Simulation summary

| Crystal | Space group | Functional | Enthalpy of mixing ΔH_mix from the R3m end members ZrSHBr and TiSHBr [meV atom⁻¹] | Directional harmonic mean hole mass ⟨1/mh*⟩⁻¹ [mₑ] |
|---|---|---|---|---|
| Zr2TiS3H3Br3 | Cm | LDA | 12.41 | 1.323 |